Simulation summary

- CpH adsorbed on bare CoSi2(111), ending in a Si-Co-Si trilayer, coverage 0.91 per nm², intact: rev-vdW-DF2 shortest adsorbate–surface C–Si distance 1.95 Å
- Ti (P63/mmc), N_i migration, at the highest saddle for diffusion along [001], N next to 5 Ti: r²SCAN (remark: rough, from a coarse k-mesh) defect relaxation volume 7.6 Å^3
- reaction Ir(CH2CHCH2)(CO)3(g) + SiH4(g) → Ir(SiH3)(CO)3(g) + CH3CHCH2(g): PBE0-D3(BJ)//ωB97X-D3(BJ) (remark: not checked against measurements; part of the path wasn't followed, so the barrier may be higher; one step's saddle wasn't found in DFT) enthalpy of the singlet transition state for step 2 of 2 relative to the separated reactants at 298 K 51.5 kJ mol⁻¹
- gas-phase dissociation GaCl3(NMe3) → GaCl2(NMe3) + Cl: PBE0-D3(BJ)//ωB97X-D3(BJ) (remark: not checked against measurements) bond dissociation energy (BDE) at 0 K 4.48 eV
- a-Al2O3 with a surface OH coverage of 7.2 per nm², HfCl4 adsorbed on a full inhibitor layer of acetylacetone (enol) (bound by Hacac + OH* → C5H7O2* + H2O; 3.6 per nm²), 1.11 nm² cell: r2SCAN+rVV10 (remark: not checked against measurements; one patch of a glass that a learned potential made; the slab has a lower form) molecular adsorption energy (negative if bound) -1.59 eV
- atomic Si adsorbed on Si/Ti-terminated Ti5Si3(0001): optB88-vdW//rev-vdW-DF2 (remark: the same calculation in rev-vdW-DF2 missed its lab check; the program warned about an electronic state) reaction energy of formation from gaseous SiH4 and gaseous H2 -0.36 eV
- polar orthorhombic (Pca21) Hf0.5Zr0.5O2 with Mg on 3.12% of the cation sites and W on 3.12% of the cation sites, stress-free, one quasi-random Hf15Zr15MgWO64 cell: DFT-LDA (remark: not checked against measurements) a 5.190 Å, cell parameter b 4.988 Å, unit-cell parameter c 5.009 Å
- a-InGaZnO4 model prepared by cooling at 270 K/ps, O atom (neighbours Zn at 1.95 Å (which has 3 O), Zn at 2.07 Å (4 O), In at 2.16 Å (5 O), In at 2.20 Å (5 O); 2.7 Å from the defect) at an O vacancy holding two H (charge 0; as two H on metals; the missing O was bonded to 1 In, 1 Ga and 2 Zn; nearest metals Ga at 1.8 Å, Zn at 2.0 Å, In at 2.2 Å, Zn at 2.3 Å and In at 3.6 Å): LAK ΔSCF on r2SCAN geometries (remark: not checked against measurements; a learned potential made the glass) ΔE_B(O 1s) with respect to the pristine-film O average -0.19 eV
- ZrO2 (Pca2₁) doped with Ti at 6.25% of the cation sublattice, (001) film at -3% biaxial strain, one quasi-random Zr30Ti2O64 cell, uniform polarization reversal with the polar and spacer layers swapping roles: DFT-LDA (remark: the same calculation in r2SCAN+rVV10 missed its lab check; real films switch at far lower fields) E_c (intrinsic, max. path slope, forward) 11.5 MV/cm, intrinsic E_c from the steepest slope of the path (backward) 11.5 MV/cm
- defect complex V_O + 2 F near the heterointerface of an amorphous Al2O3 film on amorphous InGaZnO4, 0.7 Å into the amorphous InGaZnO4 from interface 2: HSE (remark: one site in one model) total spin magnetisation in charge state +2 0.00 μ_B
- clean Si(111)-2×2 with adatoms, band of the antisymmetric deformation of GeH3 bonded to Si (2 modes per cell) at the reacting site after the step GeH4(g) → GeH3* + H* (at an adatom and the nearest rest atom (bare Si and bare Si)), 1.5 nm² cell: r2SCAN+rVV10 (remark: the product may have lower forms) intensity-weighted average harmonic wavenumber 876 1/cm, harmonic band position after H → D exchange 623 1/cm
- an isolated pair of neutral Co and Hg atoms, lowest electronic state found, head-on collision, by centre-of-mass energy: scalar-relativistic Hartree-Fock (remark: not checked against measurements) minimum approach distance at an energy of 3 eV 2.123 Å, minimum approach distance at an energy of 10 eV 1.756 Å, minimum approach distance at an energy of 30 eV 1.456 Å, minimum approach distance at an energy of 100 eV 1.142 Å, minimum approach distance at an energy of 300 eV 0.887 Å, minimum approach distance at an energy of 1000 eV 0.658 Å
- hexagonal wurtzite AlN containing indium on 25% of cation sites, arranged as whole columns along [0001], stress-free, Al36In12N48 cell, single domain: r²SCAN (remark: the same calculation in r2SCAN+rVV10 missed its lab check) piezoelectric coefficient d33 5.3 pm/V, piezoelectric coefficient d31 -2.3 pm/V, piezoelectric coefficient d15 -3.5 pm/V, clamped-film piezoelectric coefficient d33,f along c 3.90 pm/V
- dissociative attachment (e + LuCl → Lu + Cl⁻, gas phase): ωB97M-V//ωB97X-D3(BJ) (remark: not checked against measurements; includes a large, rough spin-orbit shift; an atom's spin-orbit lowering may be too small) thermochemical threshold at 0 K 2.06 eV
- decomposition of chemisorbed or physisorbed CH3C(O)CHC(CH2)O to surface-bound CH3CCHC(CH2)O and O on Ni/Si-terminated NiSi(111): r2SCAN+rVV10//rev-vdW-DF2 (remark: not checked against measurements) ΔE_rxn (species adsorbed separately) -0.77 eV
- adsorbate-free W(110), surface W atom (bonded to 10 W, and to N and Ta of the adsorbate; 0.1 Å above the adsorbate-free surface's top heavy atom) beside reacted Ta(NMe2)5 (split into C8H24N4Ta (on W) and C2H6N (on W)), coverage 0.88 per nm²: r2SCAN ΔSCF on r2SCAN+rVV10 geometries (remark: its lab check passed, but had no case like this; other products may be lower) tungsten 4f7/2 electron binding energy below the Fermi level after calibration against a single experimental peak 31.16 eV, W 4f7/2 binding energy shift relative to the substrate peak -0.23 eV, initial-state component of the W 4f7/2 binding energy shift with respect to the substrate line -0.12 eV, screening component of the substrate-referenced tungsten 4f7/2 binding-energy shift -0.11 eV
- the reaction BHF* → BH* + F* on Mo(110): harmonic transition-state theory on rev-vdW-DF2 (remark: this method missed its lab check on barriers) log10 k_f(200 °C) in s⁻¹ 0.6, log10 k_f(300 °C) in s⁻¹ 2.7, log10 k_f(400 °C) in s⁻¹ 4.2, common logarithm of the rate constant of the back reaction in s⁻¹ per site, at 300 °C and unit coverages 4.0
- the aqueous cleavage of the Al-O bond of Al(OH)2(H2O)-OAl(OH)2(H2O) (a cluster model of Al2O3) by Cl⁻, 3 further explicit waters, etchant at 1 mol/L, a path on which the metal first binds the new group: ωB97M-V/C-PCM//B3LYP-D4 (remark: this method missed its lab check; includes the metal's uptake of water; the metal may hold too few waters; forms with a further bridge, which can be much lower, were left out) G(reactant complex) − G(separated reactants) at 25 °C -14.2 kJ mol⁻¹, ΔG of TS1 for Al-Cl bond formation at 25 °C with respect to the separate reactants -5.7 kJ mol⁻¹, ΔG of the intermediate vs. separated reactants (bond intact, new ligand other than H2O on the metal, 25 °C) -0.6 kJ mol⁻¹, relative free energy of TS2 at 25 °C (Al-O cleavage, separated reactants taken as zero) 23.1 kJ mol⁻¹, Gibbs energy ΔG of the post-reactive complex relative to the reactants at infinite separation (25 °C) 14.3 kJ mol⁻¹
- SrRh2As2 (I4/mmm), r2SCAN structure: r2SCAN + Boltzmann transport with a constant mean free path (remark: this method missed its lab check; the mean Hall coefficient's sign depends on the scattering that is assumed; the bands' parts of the mean Hall coefficient nearly cancel, so unequal scattering could change even its sign) ordinary low-field Hall coefficient R_H for B ∥ a at 295 K (negative for electrons) 0.336 ×10⁻¹⁰ m³/C, low-field ordinary Hall coefficient R_H at 295 K for B ∥ c -1.63 ×10⁻¹⁰ m³/C, ordinary R_H at 295 K (low-field limit, directional average, negative if electron-like) -0.318 ×10⁻¹⁰ m³/C
- gas-phase dissociative ionization e⁻ + CoMe(CO)4 → CoMe(CO)3⁺ + CO + 2 e⁻: PBE0-D3(BJ)//ωB97X-D3(BJ) (remark: not checked against measurements; the double hybrid and the other functionals disagree) thermochemical threshold at 0 K 8.55 eV
- ordered In0.75Al0.25As (P-43m), copper at an interstitial site, an ordered alloy: r2SCAN+rVV10 with HSE06 band edges (remark: a lower state may be missing) max. stable charge state q 1 e, lowest stable defect charge state 0.00 e
- amorphous Ga2O3, O atom (bonded to 3 Ga at 1.91 to 1.95 Å), defect-free, quenched sample 2: LAK on r2SCAN geometries (remark: such values missed their lab check; a learned potential made the glass) oxygen-17 quadrupolar coupling C_Q 4.68 MHz
- TiN(111), with a full layer of O in the places of the next N, and H on one O in three, MoO2Br2 adsorbed, 0.93 nm² cell: transition-state theory on r2SCAN+rVV10 (remark: not checked against measurements; crowded by its periodic images; the adsorbed molecule is an ion) Arrhenius E_des for intact molecular desorption at 250 °C 1.25 eV, log10 of the pre-exponential for desorption of the adsorbed molecule without reaction, in s⁻¹, at 250 °C 17.6, log10 of the molecular desorption rate constant in s⁻¹ at 150 °C 2.7, log10 of the molecular desorption rate constant in s⁻¹ at 250 °C 5.6, log10 of the molecular desorption rate constant in s⁻¹ at 350 °C 7.5, log10 of the molecular desorption rate constant in s⁻¹ at 450 °C 8.8
- amorphous Si3N4 with surface densities of 4.3 NH2 and 4.3 NH per nm², reaction [C5H7O2]* + Hf(OtBu)4 → OtBu* + [C5H7O2]Hf(OtBu)3 (Hf(OtBu)4 = tetrakis(tert-butoxo)hafnium) at a full inhibitor layer of acetylacetone (enol) (bound by Hacac + NH2* → C5H7O2* + NH3; 3.4 per nm²), 1.16 nm² cell, gas at 10 Pa: transition-state theory on HSE06-D3(BJ)//r2SCAN+rVV10 (remark: not checked against measurements; crowded by its periodic images; from a constrained structure, not a true saddle; its edge-sharing tetrahedra may be unusually reactive; one patch of a glass that a learned potential made; the slab has a lower form; with estimated vibrations) Arrhenius activation energy of the surface reaction starting from the adsorbed state at 250 °C 7.48 eV, common logarithm of the forward reaction rate coefficient (per second, from the adsorbed state) at 250 °C -62.1